First-principles data

Compound  Symmetry  Case  Method  Remark  Result  experiment
SrAg4  Fmmm  -  DFT (r2SCAN)  -  near-Fermi-level density of states (DOS, window half-width ≈ 0.4 eV) 0.327 states/eV per atom  -
V4MoRh5  P4/mmm  -  r2SCAN-L  -  near-Fermi-level density of states (DOS, window half-width ≈ 0.4 eV) 1.025 states/eV per atom  -
H3Sn2PCO3Cl2  P-1  -  B1WC  -  calculated largest eigenvalue gap in the neighborhood of the Fermi level 4.331 eV; calculated ε(lowest unoccupied) − ε(highest occupied) 4.331 eV  -
MnFeB8  P2/m  -  HISS  -  volume per atom 7.0 Å3/atom  -
Ni7Au2  P-31m  Pt incorporated on the Ni sublattice (Pt_Ni) (next to 6 Au and 6 Ni), site fraction 1/21  DFT (r2SCAN)  -  near-Fermi-level density of states (DOS, window half-width ≈ 0.4 eV) 1.099 states/eV per atom; spin polarization near the Fermi level -69.87 %; highest spin moment of any atom 0.831 μB  -
Rh2CoAl  Fm-3m  (110) face, 8.3 Å thin film  hybrid DFT (HSE06)  doubtful  spin polarization near the Fermi level -42.61 %  -
Bi5S7  C2/m  neutral vacant S site (Va_S) (site 4 of 4), 36-atom host supercell  hybrid DFT (HSE06)  -  near-Fermi-level density of states (DOS, window half-width ≈ 0.4 eV) 0.055 states/eV per atom  -
ordered Al0.625In0.125Ga0.25Te0.5Se0.5  Pm  -  PET-MAD-S 1.6+D3(BJ) (machine-learned potential)  -  heat of formation -0.56 eV/atom  -
D0a Cu3Al  -  Bi incorporated on the Al sublattice, 1 out of 8  DFT (r2SCAN)  -  near-Fermi-level density of states (DOS, window half-width ≈ 0.4 eV) 0.292 states/eV per atom  -
In6N2P3As  Cm  neutral vacant In site (Va_In) (site 2 of 4), 36-atom host supercell  DFT (r2SCAN)  doubtful: the moment doesn't fit the electron count, so bands are partly filled on this k-mesh  net spin magnetization integrated over the cell 0.675 μB; highest spin moment of any atom 0.045 μB  -
YRh4CuGa2  P4/mmm  neutral Y vacancy, 32-atom cell  vdW-DF3-opt2  -  near-Fermi-level density of states (DOS, window half-width ≈ 0.4 eV) 0.684 states/eV per atom  -
Ca3Ir2B  C2/c  neutral Ca-on-Ir antisite, 24-atom cell  r2SCAN+SOC  -  near-Fermi-level density of states (DOS, window half-width ≈ 0.4 eV) 0.468 states/eV per atom  -
La8Bi4SbTe3  R-3m  neutral vacant Bi site (Va_Bi) (site 2 of 2), 32-atom host supercell  DFT (r2SCAN)  -  near-Fermi-level density of states (DOS, window half-width ≈ 0.4 eV) 0.518 states/eV per atom  -
MoCu3Se4  P-43m  Cl substituting for Se, 1 in 16  DFT (PBEsol)  -  energy of substitution 0.79 eV  -
TiIr  -  (010)-oriented film, thickness ≈ 8 Å, indexed as {110} in the underlying tetragonal cell, Pt substituted for the outermost Ir  DFT (r2SCAN)  -  WF 4.24 eV  -
FeCo4Ga3  P4/mmm  Os incorporated on the Fe sublattice (Os_Fe), site fraction 1/4  r2SCAN+rVV10  -  near-Fermi-level density of states (DOS, window half-width ≈ 0.4 eV) 0.412 states/eV per atom; spin polarization near the Fermi level 15.69 %; highest spin moment of any atom 3.132 μB  -
BaMgY2O5  Immm  (100) face, 5.6 Å thin film  DFT (PBEsol)  -  calculated smallest direct gap 1.959 eV  -
monoclinic V6C5  C2/m  neutral C vacancy (site 2 of 3), 33-atom cell, V-rich  PET-OMAD-S (machine-learned potential)  -  formation energy E_f -0.02 eV  -
Sc2NO  C2/c  (001) face, 11.1 Å thin film  DFT (r2SCAN)  -  mean nearest-neighbour distance 2.176 angstrom; film thickness (nucleus to nucleus) 8.970 angstrom; minimum distance between any two atoms 2.123 angstrom  -
W  Im-3m  -  DFT (PBEsol)  -  bulk modulus B 324 GPa  bulk modulus 323.2 GPa (298 K, isothermal)
Hf2Mn3Ga  P63/mmc  (10-10) surface, 8.5 Å film  DFT (r2SCAN)  -  surface energy γ 1.63 J/m^2  -
fluorite-type NiSi2  -  -  MACE-MPA-0 (machine-learned potential)  -  bulk modulus B 164 GPa  -
ordered HfZr1.5Ti0.5In  Fmmm  -  BEEF-vdW  -  volume per atom 21.6 Å3/atom  -
SrCuGa2Al  I-4m2  -  MS-B86bl  -  near-Fermi-level density of states (DOS, window half-width ≈ 0.2 eV) 0.343 states/eV per atom  -